First-principles data

RhCo2Pt [I-4m2], (100) surface, 5.5 Å film
functional: HSE
calculated band gap: 0.0 eV